Computed values

When half-Heusler NaZnAs is calculated with AM05, the E_form is -0.21 eV/atom.
We ran r²SCAN on Ta3Ru2W (P4/mmm) and found that its E_form is -0.33 eV/atom.